| compound | symmetry | system | theory | remark | d<sub>min</sub>(Cl-Al) [Å] | d<sub>min</sub>(Cl-Ir) [Å] | off-centre distance of chlorine from the closest ideal iridium site (vacated) [Å] |
|---|---|---|---|---|---|---|---|
| AlIr | Pm-3m, no. 221 | bound Cl–vacancy pair, with the vacancy on the Ir site,, Cl with 8 Al and 1 Ir neighbors | DFT-r2SCAN | the real crystal is probably full of vacancies, unlike this ideal one | 2.37 | 2.46 | 0.67 |